Simulation summary

According to r2SCAN, a phosphorus interstitial in gallium phosphide (GaP) (charge -1, atom: Ga with 4 P at 2.25 to 2.38 Å, 2.2 Å from the defect) has a ground-state partial charge on gallium from Bader analysis of 0.76 e and a Ga Bader charge variation ΔQ with respect to the perfect lattice of -0.04 e. According to a collision-limit estimate on CCSD(T)//PBE0-D3(BJ), the gas-phase reaction Zr(CF3)(NMe2)3 → Zr(CF3)(NMe2)2 + NMe2 (remark: not checked against measurements; a species has a lower, rearranged form) has a maximum possible log10 k∞ at 200 °C, k∞ in s⁻¹ of -22.8, a maximum possible log10 k∞ at 300 °C, k∞ in s⁻¹ of -15.2 and a maximum possible log10 k∞ at 400 °C, k∞ in s⁻¹ of -10.0. At the HSE06-D3//r2SCAN+rVV10 level, NH₂/h-BN (freestanding monolayer) (intact molecule, surface coverage 0.74 nm^-2) (remark: not checked against measurements) shows an E_slab+ads − E_slab − E_ads,free of -0.13 eV. According to vdW-DF2, SiH2I2 adsorbed on bare Co(0001) (coverage 1.19 per nm², reacted: split into SiH (on Co), H (on Co) and 2 × I (on Co), 1 Si-H and 2 I-Si bonds opened) (remark: the same calculation in r2SCAN+rVV10 missed its lab check; other products may be lower) has an energy change on reactive adsorption of the gas-phase molecule (negative if exothermic) of -2.46 eV. According to PBEsol, the 8-formula-unit anatase TiO₂ supercell with 2 Si substituted for Ti (single SQS, zero stress, space group C2/m, ideal anatase axes with a ≤ b) (remark: not checked against measurements) has a unit-cell dimension a of 3.698 Å, a lattice constant b of 3.698 Å, a c of 9.338 Å, a unit-cell volume per formula unit (V/Z) of 31.92 Å^3 and a max. cell-angle deviation from 90° of 0.1 °. According to HSE06+D3(BJ)//r2SCAN+rVV10, a single Co adatom on Si(100)-(2×1):Cl (1 Cl per Si dimer atom) (remark: the same calculation in r2SCAN+rVV10 missed its lab check on metal adatoms; it lies within the top layers, so is no ordinary adatom; functionals disagree on its spin) has an adsorption energy relative to the free atom (negative = bound) of -2.281 eV. At the PBE0-D3(BJ)/SMD//B3LYP-D4 level, the aqueous cleavage of the Si-Ge bond of Si(SiH3)2(OH)-GeH3 (a cluster model of SiGe) by F⁻ (3 further explicit waters, etchant at 1 mol/L, associative path) (remark: this method missed its lab check; rough, as its top isn't a saddle; a lower path may exist; ωB97M-V's barriers for Ge and SiGe are far above those from measured etch rates) shows a Gibbs energy of activation at 25 °C taken as the largest increase from the reactants or any preceding minimum of 70.6 kJ mol⁻¹ and a log10 of the reaction rate per bond in 1/s from the Eyring equation at 25 °C with 1 M etchant of 0.4. At the r2SCAN+rVV10 level, a chromium interstitial in wurtzite cadmium sulfide in P6₃mc shows a shortest Cr–S bond length, q = +3 of 2.51 Å and a shortest Cr–S bond length, q = +2 of 2.54 Å. At the optB88-vdW//PBE0-D3(BJ) level, the gas-phase reaction WOI3 → WI3 + O (remark: not checked against measurements) shows an enthalpy change for the reaction at 298 K of 736.8 kJ mol⁻¹. According to r2SCAN+rVV10, GaN with 8.33% cation-site Lu doping in the layered-hexagonal (h-BN-type) phase, layers held planar (in-plane lattice fixed to that of wurtzite (0001) at +3% biaxial strain, one Ga₄₄Lu₄N₄₈ special quasirandom structure) has a volume per cation site of 22.74 Å^3, a ratio of lattice constants c/a of 1.438 and a mean of the two in-plane normal stresses (positive in tension) of -4.4 GPa. At the ωB97M-V//ωB97X-D3(BJ) level, the gas-phase dissociation Zr(vinyl)4⁺ (rearranged) → Zr(vinyl)3 + C2H3⁺ (remark: not checked against measurements) shows a dissociation energy D_0 of 6.47 eV. At the rev-vdW-DF2 level, CH₃CH₂CH₂CH₂* on Al/Rh-terminated RhAl(110) (remark: this method missed its lab check) shows an energy of formation from CH₄(g) and H₂(g) of 2.25 eV.